When TiNbSb (space group P4/nmm) is calculated with r2SCAN+SOC, the density of states within about 0.2 eV of the Fermi level is 0.508 states/eV per atom.
We ran r²SCAN on LaRhSi2 (space group Cmcm) and found that its formation energy is -1.00 eV/atom.
We ran r²SCAN on RbBrI₆ (space group R3̄m) (constrained to the KBrI₆ lattice) and found that its hole mass (harmonic mean over directions) is 1.778 m_e.
We ran SevenNet-l3i5 (machine-learned potential) on Na₃In₃Ga₂N₆ (space group P6̄) and found that its shear modulus (Hill average) is 31.18 GPa, its Young's modulus (Hill average) is 80.51 GPa, its elastic constant C11 is 100.8 GPa, its elastic constant C12 is 47.35 GPa, its elastic constant C13 is 39.14 GPa and its elastic constant C33 is 126.8 GPa.